Calculated properties

Ca3Pd2Au2Ge4 in Immm was studied in DFT-r2SCAN, where its formation energy equals -0.73 eV/atom. Within DFT-r2SCAN, CrGa2Sb2 in No. 72 is found to have a Drude plasma frequency of 1.16 eV, a Fermi velocity vF (rms) of 3.23 ×10⁵ m/s, a ρ0λ product of 144 ×10⁻¹⁶ Ω m², a lowest plasma frequency ωp of 0.84 eV, a largest intraband plasma frequency of 1.35 eV and a figure of merit ρλ along the optimal transport axis of 107 ×10⁻¹⁶ Ω m². Within r2SCAN+U, Sr2CuRh3O8 in Cm is found to have a total magnetic moment per atom of 0.00 μB per atom. TlSbBr4 in No. 15 was studied in r2SCAN+rVV10 shifted to the HSE06 gap, where its direct absorption onset at α = 1 μm⁻¹ equals 3.37 eV, its calculated energy difference ΔE (absorption onset minus band gap) equals 0.44 eV, its direct absorption onset at α = 10 μm⁻¹ equals 3.60 eV, its optical absorption coefficient for vertical transitions at a wavelength of 589 nm equals 0.00 per μm and its ideal solar cell efficiency for a 0.5 μm thick absorber with direct absorption only equals 1.9 %. Within DFT-r2SCAN, ScNb5C3 in C2/m is found to have a per-atom electron population of the occupied Sc(3d) states of 1.8, a centroid of the occupied Sc 3d PDOS (EF = 0) of -2.30 eV, a per-atom electron population of the occupied Nb(4d) states of 4.0, a centroid of the occupied Nb 4d PDOS (EF = 0) of -2.66 eV, a per-atom electron population of the occupied C(2p) states of 3.2 and a centroid of the occupied C 2p PDOS (EF = 0) of -4.05 eV. Within r2SCAN+rVV10, C13H12N4O7 in No. 2 is found to have a DOS effective mass md* of the conduction band of 6.6 m₀, a conduction band effective density of states Nc at room temperature of 4.3e+20 cm⁻³, an energy distance from the lowest conduction band to the next of 0.00 eV, an effective mass of a hole (m*h) of 27 m₀, a mdh* of 9.5 m₀ and an effective density of states for holes at room temperature of 7.4e+20 cm⁻³. Ba3Sn2Sb4 in No. 15 was studied in r2SCAN+rVV10, where its E(VB) − E(VB−1) equals 0.30 eV. Nb5V3S20 in No. 8 was studied in r2SCAN+rVV10, where its B0 equals 40 GPa. Within DFT-r2SCAN, Pt3Cu7 in No. 12 is found to have a calculated band gap including spin-orbit coupling of 0.00 eV. Within DFT-r2SCAN, Pd9Ag2Sb in P4/mmm is found to have a reflectivity for light of wavelength 450 nm of 59 %, a reflectivity for light of wavelength 550 nm of 61 %, a reflectivity for light of wavelength 633 nm of 65 % and a reflectivity for light of wavelength 650 nm of 66 %. Mg5Pd3 in No. 140 was studied in DFT-r2SCAN, where its Fermi-level DOS projected onto Pd 4d orbitals (per eV per Pd atom) equals 0.12. Within r2SCAN shifted to the HSE06 gap, Cs2MgZnF6 in No. 166 is found to have a direct absorption onset at α = 1 μm⁻¹ of 8.58 eV, a calculated energy difference ΔE (absorption onset minus band gap) of 0.89 eV, a direct absorption onset at α = 10 μm⁻¹ of 9.13 eV, an optical absorption coefficient for vertical transitions at a wavelength of 589 nm of 0.00 per μm and an ideal solar cell efficiency for a 0.5 μm thick absorber with direct absorption only of 0.0 %.